| crystal | symmetry | functional | remark | energy of mixing from Re3N and Re3C in the P-6m2 structure [meV/atom] |
|---|---|---|---|---|
| Re9CN2 | P-62m | r2SCAN+rVV10 | doubtful: it includes the strain energy of another functional's geometry | -4.182 |